When AlCl3/a-Si2N2O (surface groups per nm²: 1.7 NH2, 3.4 OH, 3.4 NH) (0.85 intact molecules per nm²) is calculated with RPBE-D3//r2SCAN+rVV10 (remark: not checked against measurements; one small patch, and a learned potential made the glass; counts from the monomer, though the vapour can be largely dimers; the surface is metastable, as it has a lower form; a bond of the surface opens), the adsorption energy (negative if bound) is -2.08 eV.
We ran ωB97M-V//ωB97X-D3(BJ) on the gas-phase dissociative electron attachment e⁻ + NbF5(NH3) → NbF4(NH3) + F⁻ (remark: not checked against measurements) and found that its thermodynamic threshold energy at 0 K is 2.04 eV.
We ran PBEsol on HSE06 geometries on Ge on Si's site next to interstitial Si in diamond cubic Si (Fd-3m) (charge +1, spin 1/2, about Cs symmetry, nucleus: Si with 4 Si at 2.35 to 2.37 Å, 4.47 Å from the atom with the most spin) (remark: this charge is never the stable one) and found that its Voronoi spin population of the atom is 0.020 electrons.
We ran HSE06 on Fe-doped tetragonal (P42/nmc) HfO2 with Fe on 6.25% of cation sites and compensating vacancies on 1.56% of O sites (unstressed, disorder represented by a single Hf30Fe2O63 quasirandom cell) (remark: not checked against measurements; the tetragonal cell is distorted, and is tetragonal only on average) and found that its one third of the trace of the optical dielectric tensor is 4.43.
We ran PBEsol on r2SCAN+rVV10 geometries on anatase TiO2 co-doped with 1 Sc on Ti and 1 Cl on O sites per 8 formula units (most stable of the configurations tested, unstressed, P1 space group, axes in the ideal anatase setting with a ≤ b) (remark: not checked against measurements; functionals give different space groups) and found that its site-averaged aa component of the Ti Born effective charge tensor is 6.10 e, its mean Born charge of titanium in the b direction is 5.86 e, its average Born effective charge of Ti along the c axis is 5.60 e, its site-averaged aa component of the Sc Born effective charge tensor is 4.77 e, its mean Born charge of scandium in the b direction is 3.90 e and its average Born effective charge of Sc along the c axis is 4.22 e.
When an O atom (neighbours Ga at 1.87 Å (which has 4 O), In at 2.14 Å (5 O), In at 2.20 Å (4 O); 3.39 Å from the defect) at an O vacancy holding one H (charge 0; as H on metal; the missing O was bonded to 1 In, 1 Ga and 1 Zn; nearest metals Zn at 1.7 Å, Ga at 1.9 Å, In at 2.8 Å, Ga at 3.2 Å and Zn at 3.7 Å) in underdense amorphous InGaZnO4 of density 4.75 g/cm³ is calculated with r2SCAN (remark: not checked against measurements; a learned potential made the glass; it may ionize in a larger cell; this form is never the stable one in HSE06), the Fermi contact coupling A_iso of ¹⁷O is -84.0 MHz, the ¹⁷O hyperfine principal value (smallest in magnitude) is -77.0 MHz, the ¹⁷O HFC tensor principal value of intermediate magnitude is -78.0 MHz and the largest-magnitude principal value of the ¹⁷O hyperfine tensor is -97.0 MHz.
We ran ωB97M-V//PBE0-D3(BJ) on the gas-phase reaction [InI3]2 → 2 InI3 and found that its dissociation enthalpy at 298 K is 97.8 kJ/mol, its reaction Gibbs energy, ΔrG, at T = 298 K and p = 1 bar is 45 kJ/mol, its reaction Gibbs energy, ΔrG, at T = 500 K and p = 1 bar is 6 kJ/mol and its reaction Gibbs energy, ΔrG, at T = 700 K and p = 1 bar is -34 kJ/mol.
We ran RPBE//r2SCAN+rVV10 on the reaction MoO2Cl2 → MoO2Cl* + Cl* on bare tetragonal W2N(001), of the β-Mo2N type (supercell area of 1.46 nm²) (remark: not checked against measurements; its electronic state is in doubt; the product is barely a minimum; the slab has a lower form) and found that its E(adsorbed products) − E(separated reactants) is -3.79 eV.
We ran r2SCAN+rVV10 on the reaction phenol → C6H5O* + H* (by C-H scission) on clean Ru(0001) (supercell area of 1.01 nm²) (remark: this method missed its lab check on barriers) and found that its transition-state energy relative to the adsorbed state is 0.87 eV and its energy of the transition state with respect to the separated reactants is -2.06 eV.
When the etch step (*O)3Si(OH) + HF(g) → (*O)2SiF(OH) + *OH (HF breaking the Si-O back bond, with a neighbouring group of the surface as the proton's relay) on amorphous SiO2 (4.1 OH/nm²) (Si site with initial Si–O bond lengths of 1.60, 1.63, 1.64 and 1.64 Å, cell area 1.45 nm²) is calculated with ωB97M-V//r2SCAN+rVV10 (remark: not checked against measurements; one patch of a glass that a learned potential made; one site of one small amorphous model; the surface is metastable, as it has a lower form), the binding energy of the reactant on the surface before reaction (negative if bound) is -0.59 eV.
When a surface N atom (bonded to 3 Al, and to Si of the adsorbate; 0.2 Å above the adsorbate-free surface's top heavy atom) beside reacted SiCl4 (split into Cl3Si (on Al and N) and Cl (on Al)) on clean AlN(10-10) (adsorbate coverage of 1.08 per nm²) is calculated with HSE06 ΔSCF on r2SCAN+rVV10 geometries (remark: its lab check passed, but had no case like this; other products may be lower), the binding energy Eb of the nitrogen 1s level with respect to the vacuum level of the surface without adsorbates (calibrated to one measured line) is 402.67 eV and the XPS chemical shift of N 1s from the substrate component is 1.55 eV.
We ran harmonic transition-state theory on RPBE//rev-vdW-DF2 on the reaction CH3CH(CH)CH3(a) → CH3CH(C)CH3(a) + H(a) on Al-terminated γ-TiAl(110) and found that its base-10 logarithm of the forward reaction rate constant in s⁻¹ at 200 °C is 9.4, its base-10 logarithm of the forward reaction rate constant in s⁻¹ at 300 °C is 10.1, its base-10 logarithm of the forward reaction rate constant in s⁻¹ at 400 °C is 10.6 and its 300 °C reverse rate constant per site at unit coverages, log10(k/s⁻¹) is 6.4.
We ran rev-vdW-DF2//r2SCAN+rVV10 on the reaction HfCl4 → HfCl3* + Cl* at a full inhibitor layer of trimethylamine (bound by NMe3 → C3H8N* + ½ H2; 3.4 per nm²), less one molecule per cell, on clean W(110) (supercell area of 1.48 nm²) (remark: not checked against measurements; the inhibitors move aside, over an unknown barrier) and found that its energy of the transition state with respect to the separated reactants is -1.45 eV, its transition-state energy difference between the inhibited and uninhibited surfaces (inhibited − uninhibited, each at its best site) is 1.17 eV and its E(adsorbed products) − E(separated reactants) is -1.46 eV.
We ran PBEsol on polar orthorhombic (Pca21) HfO2 with Ti on 18.8% of the cation sites (stress-free, one quasi-random Hf26Ti6O64 cell, uniform polarization reversal with the polar and spacer layers swapping roles) (remark: not checked against measurements) and found that its polarization reversal barrier is 38.3 meV per formula unit, its E_reversed − E_initial (dopants fixed in place) is -5.0 meV per formula unit and its Ps = ΔP/2 along the c axis is 49.9 μC/cm².
We ran HSE06 (partly with r2SCAN force constants) + T-matrix and Boltzmann transport on a beryllium substitutional in Ge (defect charge -2, concentration 1e20 cm⁻³, carrier-phonon scattering not included) (remark: the same calculation in r2SCAN missed its lab check on dopants that give free carriers; from a small supercell, whose images affect the defect strongly) and found that its average phonon-defect relaxation rate 1/τ at 0.5 THz, force-constant change only is 0.0084 ns⁻¹, its average phonon-defect relaxation rate 1/τ at 1 THz, force-constant change only is 0.15 ns⁻¹, its average phonon-defect relaxation rate 1/τ at 1.5 THz, force-constant change only is 0.94 ns⁻¹, its average phonon-defect relaxation rate 1/τ at 2 THz, force-constant change only is 5.7 ns⁻¹, its average phonon-defect relaxation rate 1/τ at 3 THz, force-constant change only is 9.4 ns⁻¹ and its average phonon-defect relaxation rate 1/τ at 4 THz, force-constant change only is 7.0 ns⁻¹.
We ran DD-PBE0 on O interstitial in an amorphous In-Zn mixed oxide (In:Zn = 1:2 by moles of metal) (at a site where it rests at charge 0 as a peroxide ion, with O bonded to Zn at 1.97 Å, In at 2.09 Å, and O bonded to Zn at 2.06 Å, Zn at 2.12 Å, Zn at 2.18 Å) (remark: a learned potential made the glass; not checked against measurements, and a related check on crystals missed; one site in one model) and found that its transition level (0/2−) below Ec is 0.72 eV and its transition level (0/2−) above Ev is 1.97 eV.